r2SCAN predicts that LiCu$_{3}$ [Pm$\bar{3}$m, no. 221] has a modulus of rigidity (G) of 38 GPa and a modulus of elasticity of 102 GPa.
r2SCAN predicts that HfTaCo$_{4}$ [F$\bar{4}$3m, no. 216] has a modulus of rigidity (G) of 87 GPa and a modulus of elasticity of 228 GPa.
r2SCAN gives MgOs$_{2}$O$_{6}$ [C2/m, no. 12] a modulus of rigidity (G) of 89 GPa and a modulus of elasticity of 223 GPa.
r2SCAN predicts that rutile (titanium dioxide) has a modulus of rigidity (G) of 120 GPa and a modulus of elasticity of 307 GPa. As measured, it has a shear modulus of 111.5 GPa (polycrystal, 298 K, density 4250 kg/m3, read from graph) and a Young's modulus of 277 GPa (rutile).
r2SCAN gives Na$_{2}$Zn$_{2}$SiS$_{5}$ [P2$_{1}$, no. 4] a modulus of rigidity (G) of 17 GPa and a modulus of elasticity of 46 GPa.
r2SCAN+U+rVV10 predicts that Co$_{2}$(TeO$_{3}$)Cl$_{2}$ [P2$_{1}$/m, no. 11] has a modulus of rigidity (G) of 24 GPa and a modulus of elasticity of 63 GPa.
r2SCAN gives Sn$_{13}$O$_{24}$ [P4$_{2}$/m, no. 84] a modulus of rigidity (G) of 77 GPa and a modulus of elasticity of 199 GPa.
r2SCAN gives NiBe$_{3}$ [Fm$\bar{3}$m, no. 225] a modulus of rigidity (G) of 88 GPa and a modulus of elasticity of 222 GPa.